Computed values

| compound | system | method | remark | result |
|---|---|---|---|---|
| non-crystalline In-Ga oxide of metal composition In:Ga = 1:2 | O atom (bonded to 1 In and 2 Ga at 1.90 to 2.10 Å), defect-free, melt-quenched sample 4 | r2SCAN with semicore states | such values missed their lab check; a learned potential made the glass | C_Q (e²qQ/h) of ¹⁷O 5.34 MHz |
| amorphous In-Ga-Zn-O (In:Ga:Zn = 2:3:1) | O atom (bonded to 1 In and 2 Ga at 1.82 to 2.18 Å), defect-free, melt-quenched sample 6 | LAK on r2SCAN geometries | such values missed their lab check; a learned potential made the glass | C_Q (e²qQ/h) of ¹⁷O 3.49 MHz |
| glassy Ga₂O₃ | O atom (bonded to 3 Ga; 3.22 Å from the defect) at an O vacancy (charge 0; the missing O was bonded to 4 Ga; nearest metals Ga at 1.2 Å, Ga at 1.7 Å, Ga at 2.2 Å, Ga at 2.5 Å and Ga at 3.5 Å) | LAK on r2SCAN geometries | such values missed their lab check; a learned potential made the glass; the sign means little, as η is near 1 | C_Q (e²qQ/h) of ¹⁷O 4.92 MHz |
| amorphous In-Ga-Zn-O (In:Ga:Zn = 2:1:2) | O atom (bonded to 1 In and 3 Zn at 1.95 to 2.10 Å), defect-free, melt-quenched sample 5 | LAK on r2SCAN geometries | such values missed their lab check; a learned potential made the glass | C_Q (e²qQ/h) of ¹⁷O 1.89 MHz |
| non-crystalline In-Ga oxide of metal composition In:Ga = 1:5 | O atom (bonded to 3 Ga; 3.87 Å from the defect) at interstitial H (charge -1; as H on metal; nearest metals Ga at 1.6 Å, Ga at 2.3 Å, Ga at 2.4 Å, Ga at 2.9 Å and In at 3.2 Å) | LAK on r2SCAN geometries | such values missed their lab check; a learned potential made the glass; usually not the lowest form at this charge | C_Q (e²qQ/h) of ¹⁷O 6.23 MHz |
| amorphous In-Ga-Zn-O (In:Ga:Zn = 4:1:1) | O atom (bonded to 4 In at 2.08 to 2.39 Å), defect-free, melt-quenched sample 6 | LAK on r2SCAN geometries | such values missed their lab check; a learned potential made the glass; the sign means little, as η is near 1 | C_Q (e²qQ/h) of ¹⁷O -3.06 MHz |
| amorphous In-Ga-Zn-O (In:Ga:Zn = 5:1:6) | O atom (bonded to 2 In and 1 Zn; 2.62 Å from the defect) at interstitial H (charge -1; as H on metal; nearest metals Zn at 1.7 Å, In at 1.9 Å, Zn at 2.2 Å, Zn at 3.3 Å and In at 3.5 Å) | LAK on r2SCAN geometries | such values missed their lab check; a learned potential made the glass; usually not the lowest form at this charge | C_Q (e²qQ/h) of ¹⁷O 3.96 MHz |
| amorphous In-Ga-Zn-O (In:Ga:Zn = 2:1:3) | O atom (bonded to 2 Ga and 1 Zn; 3.23 Å from the defect) at interstitial H (charge +1; as a hydroxyl; nearest metals Ga at 2.4 Å, Zn at 2.6 Å, Zn at 2.7 Å, In at 2.7 Å and Ga at 3.0 Å) | r²SCAN | such values missed their lab check; a learned potential made the glass | C_Q (e²qQ/h) of ¹⁷O 3.73 MHz; asymmetry parameter η of the electric field gradient tensor 0.82 |
| amorphous In-Ga-Zn oxide (In:Ga:Zn = 1:1:4) | O atom (bonded to 4 Zn at 1.91 to 2.06 Å), defect-free, quenched sample 6 | r2SCAN with semicore states | such values missed their lab check; a learned potential made the glass | C_Q (e²qQ/h) of ¹⁷O 1.73 MHz |
| amorphous In-Ga-Zn-O (In:Ga:Zn = 1:3:6) | O atom (bonded to 1 Ga and 3 Zn at 1.90 to 2.22 Å), defect-free, melt-quenched sample 7 | r2SCAN with semicore states | such values missed their lab check; a learned potential made the glass | C_Q (e²qQ/h) of ¹⁷O -3.10 MHz |
| amorphous In-Ga-Zn-O (In:Ga:Zn = 3:1:1) | O atom (bonded to 4 In; 3.88 Å from the defect) at interstitial H (charge -1; as a hydroxyl; nearest metals Zn at 2.3 Å, In at 2.4 Å, In at 2.5 Å, In at 3.0 Å and In at 3.2 Å) | r²SCAN | such values missed their lab check; a learned potential made the glass; it may ionize in a larger cell; metals trap two of the electrons, and in HSE06 such forms are almost never as stable as charge +1 | C_Q (e²qQ/h) of ¹⁷O -2.63 MHz; asymmetry parameter η of the electric field gradient tensor 0.45 |
| amorphous In-Ga-Zn-O (In:Ga:Zn = 3:2:1) | O atom (bonded to 2 Ga and 1 Zn; 3.88 Å from the defect) at an O vacancy with one H 2.9 Å away (charge -1; as H on metal; the missing O was bonded to 1 In, 1 Ga and 2 Zn; the metals nearest to the vacant site are Ga at 1.7 Å, In at 1.9 Å, Zn at 2.2 Å, Zn at 2.3 Å and In at 3.6 Å) | HSE06 on r2SCAN geometries | such values missed their lab check; a learned potential made the glass; it may ionize in a larger cell; metals trap two of the electrons, and in HSE06 such forms are almost never as stable as charge +1 | C_Q (e²qQ/h) of ¹⁷O 5.27 MHz |